Computed values

With dielectric-dependent r2SCAN hybrid on r2SCAN geometries, we obtain for the vacancy Frank partial in cubic carbon (C) in Fd-3m, cubic (Burgers vector 1/3⟨111⟩, line along ⟨110⟩, fault plane (111), core structure: 5/7 ring, with every atom fourfold, dipole array with cores 11 Å apart) (remark: the same calculation in HSE06 missed its lab check) an E_HOMO − E_VBM(bulk), with bulk E_g = 5.59 eV of 0.14 eV and an E_LUMO − E_VBM(bulk) (bulk E_g = 5.59 eV) of 4.98 eV.